Computed values

| Formula | Symmetry | System | Method | Result |
|---|---|---|---|---|
| ErZrSb | I4/mmm, tetragonal | (110) surface plane, terminated by a half layer of Zr, with ErSb beneath | r2SCAN | Δz of surface Zr (positive away from the slab center) -0.22 Å |
| dineodymium tritelluride (Nd₂Te₃) | Pnma, orthorhombic | (001) surface plane, terminated by a half layer of Nd, with Te beneath | r²SCAN+rVV10 | Δz of surface Nd (positive away from the slab center) -0.75 Å |